Simulation summary

1. half-Heusler CoGeV: r2SCAN meta-GGA E$_{form}$ -0.38 eV atom⁻¹
2. barium silver oxide BaAg$_{2}$O$_{2}$ in P6/mmm: r2SCAN+rVV10 E$_{form}$ -0.98 eV atom⁻¹
3. LaMg$_{2}$NiIn$_{2}$ intermetallic in Cmcm: r2SCAN meta-GGA E$_{form}$ -0.34 eV atom⁻¹
4. CsHfF5 in C2/m: r2SCAN meta-GGA E$_{form}$ -3.82 eV atom⁻¹
5. thorium vanadium boride ThVB$_{4}$ in Pbam: GGA-PBEsol E$_{form}$ -0.71 eV atom⁻¹
6. Y3Tl5 in Cmcm: r2SCAN+rVV10 E$_{form}$ -0.45 eV atom⁻¹
7. Na$_{2}$SiO$_{3}$ (sodium metasilicate) in Cmc2$_{1}$, non-spin-polarized: r2SCAN meta-GGA E$_{form}$ -2.56 eV atom⁻¹ [experiment: Na2SiO3 (Cmc21): formation enthalpy = -1554.9 kJ/mol (298 K)]
8. cadmium aluminum chloride CdAlCl$_{4}$ in R-3: r2SCAN+D4 E$_{form}$ -1.57 eV atom⁻¹
9. Li5Tl2 in R-3m: GGA-PBEsol E$_{form}$ -0.27 eV atom⁻¹
10. magnesium beryllium aluminum nitride MgBe$_{2}$AlN$_{3}$ in P6$_{3}$mc: r2SCAN meta-GGA E$_{form}$ -1.29 eV atom⁻¹
11. cesium indium telluride CsInTe$_{2}$ in I-4m2: r2SCAN+rVV10 E$_{form}$ -0.88 eV atom⁻¹
12. PbThSe in Cmcm: r2SCAN meta-GGA E$_{form}$ -1.12 eV atom⁻¹
13. K2NbO3Cl in Aem2: r2SCAN+rVV10 E$_{form}$ -2.58 eV atom⁻¹
14. barium yttrium silver selenide BaYAgSe$_{3}$ in Cmcm: r2SCAN+rVV10 E$_{form}$ -1.82 eV atom⁻¹
15. YCu$_{3}$Ga$_{2}$ intermetallic in Cmmm: r2SCAN meta-GGA E$_{form}$ -0.42 eV atom⁻¹
16. ZnInGaAl$_{2}$ intermetallic in I4mm: r2SCAN meta-GGA E$_{form}$ 0.07 eV atom⁻¹
17. SrBiI in P4/nmm: r2SCAN+rVV10 E$_{form}$ -1.36 eV atom⁻¹
18. sodium lithium bromide Na$_{2}$LiBr$_{3}$ in P-3m1: r2SCAN meta-GGA E$_{form}$ -1.77 eV atom⁻¹
19. cadmium nickel bromide CdNiBr$_{4}$ in R-3m: r2SCAN+rVV10 E$_{form}$ -0.84 eV atom⁻¹
20. SnS (tin monosulfide) in F-43m: r2SCAN+rVV10 E$_{form}$ -0.08 eV atom⁻¹ [experiment: SnS (Pnma): formation enthalpy = -25 kcal/mol (298 K)]
21. Ba$_{2}$GeMg$_{3}$Sb$_{2}$ in P6$_{3}$/mmc: r2SCAN meta-GGA E$_{form}$ -0.81 eV atom⁻¹
22. yttrium copper oxide Y$_{4}$Cu$_{2}$O$_{9}$ in I-42m, non-spin-polarized: r2SCAN+rVV10 E$_{form}$ -2.74 eV atom⁻¹
23. magnesium zinc oxide Mg$_{3}$Zn$_{2}$O$_{5}$ in I4/mmm: r2SCAN meta-GGA E$_{form}$ -2.40 eV atom⁻¹
24. AuH$_{2}$P in P3$_{1}$21: r2SCAN+rVV10 E$_{form}$ -0.06 eV atom⁻¹